[r2SCAN] YSn4 [Imma]: states at the Fermi level per eV per atom of its element (Y 4d) = 0.42, states at the Fermi level per eV per atom of its element (Sn 5s) = 0.069, states at the Fermi level per eV per atom of its element (Sn 5p) = 0.31
[r2SCAN] C1 Ga6 Ti10 [P-31m, no. 162]: states at the Fermi level per eV per atom of its element (Ti 3d) = 1.05, states at the Fermi level per eV per atom of its element (Ga 4s) = 0.008, states at the Fermi level per eV per atom of its element (Ga 4p) = 0.15, states at the Fermi level per eV per atom of its element (C 2p) = 0.090
[r2SCAN] Co1 Si2 Y2 [C2/m, no. 12]: states at the Fermi level per eV per atom of its element (Y 4d) = 0.61, states at the Fermi level per eV per atom of its element (Co 3d) = 0.76, states at the Fermi level per eV per atom of its element (Si 3p) = 0.21
[r2SCAN] Mg1 Sc3 Se8 Y3 [R-3m, no. 166]: states at the Fermi level per eV per atom of its element (Y 4d) = 0.40, states at the Fermi level per eV per atom of its element (Sc 3d) = 0.82, states at the Fermi level per eV per atom of its element (Se 4p) = 0.046
[r2SCAN] Cr1 Fe4 Pd1 [F-43m, no. 216]: states at the Fermi level per eV per atom of its element (Cr 3d) = 0.40, states at the Fermi level per eV per atom of its element (Fe 3d) = 0.52, states at the Fermi level per eV per atom of its element (Pd 4d) = 0.22
[r2SCAN] Al3 Hf3 Ni1 Zn2 [P-62m, no. 189]: states at the Fermi level per eV per atom of its element (Hf 5d) = 0.56, states at the Fermi level per eV per atom of its element (Ni 3d) = 0.25, states at the Fermi level per eV per atom of its element (Zn 3d) = 0.019, states at the Fermi level per eV per atom of its element (Al 3p) = 0.19
[r2SCAN] Co4 Ni1 Pt2 Rh2 [C2/m, no. 12]: states at the Fermi level per eV per atom of its element (Co 3d) = 0.87, states at the Fermi level per eV per atom of its element (Ni 3d) = 0.54, states at the Fermi level per eV per atom of its element (Rh 4d) = 0.57, states at the Fermi level per eV per atom of its element (Pt 5d) = 0.37
[r2SCAN] Ge3 Ir1 Sc3 [Cmcm, no. 63]: states at the Fermi level per eV per atom of its element (Sc 3d) = 1.01, states at the Fermi level per eV per atom of its element (Ir 5d) = 0.61, states at the Fermi level per eV per atom of its element (Ge 4s) = 0.034, states at the Fermi level per eV per atom of its element (Ge 4p) = 0.18
[r2SCAN] Bi1 Mg2 Pt1 [P4/mmm, no. 123]: states at the Fermi level per eV per atom of its element (Pt 5d) = 0.26, states at the Fermi level per eV per atom of its element (Bi 6s) = 0.033, states at the Fermi level per eV per atom of its element (Bi 6p) = 0.44
[r2SCAN] Ir2 Mg8 Pt1 [Immm, no. 71]: states at the Fermi level per eV per atom of its element (Ir 5d) = 0.45, states at the Fermi level per eV per atom of its element (Pt 5d) = 0.13
[r2SCAN] Te1 Y7 [Cmcm, no. 63]: states at the Fermi level per eV per atom of its element (Y 4d) = 0.72, states at the Fermi level per eV per atom of its element (Te 5s) = 0.009, states at the Fermi level per eV per atom of its element (Te 5p) = 0.049
[r2SCAN] Y2Ni4PdAs3 [P-4m2]: states at the Fermi level per eV per atom of its element (Y 4d) = 0.43, states at the Fermi level per eV per atom of its element (Ni 3d) = 0.69, states at the Fermi level per eV per atom of its element (Pd 4d) = 0.33, states at the Fermi level per eV per atom of its element (As 4s) = 0.024, states at the Fermi level per eV per atom of its element (As 4p) = 0.33
[r2SCAN+U] La1 Mn4 O12 Sr3 [P-42m, no. 111]: states at the Fermi level per eV per atom of its element (Sr 4d) = 0.002, states at the Fermi level per eV per atom of its element (La 5d) = 0.003, states at the Fermi level per eV per atom of its element (La 4f) = 0.001, states at the Fermi level per eV per atom of its element (Mn 3d) = 0.30, states at the Fermi level per eV per atom of its element (O 2p) = 0.053
[r2SCAN] Al1 In1 Y4 Zn2 [R-3m, no. 166]: states at the Fermi level per eV per atom of its element (Y 4d) = 0.92, states at the Fermi level per eV per atom of its element (Zn 3d) = 0.012, states at the Fermi level per eV per atom of its element (In 5s) = 0.022, states at the Fermi level per eV per atom of its element (In 5p) = 0.083, states at the Fermi level per eV per atom of its element (Al 3p) = 0.082
[r2SCAN] Fe1 Zr2 [C2/m, no. 12]: states at the Fermi level per eV per atom of its element (Zr 4d) = 0.71, states at the Fermi level per eV per atom of its element (Fe 3d) = 0.57
[r2SCAN] Ba1 Pb6 Rh3 [Cmcm, no. 63]: states at the Fermi level per eV per atom of its element (Ba 5d) = 0.33, states at the Fermi level per eV per atom of its element (Rh 4d) = 0.51, states at the Fermi level per eV per atom of its element (Pb 6s) = 0.056, states at the Fermi level per eV per atom of its element (Pb 6p) = 0.31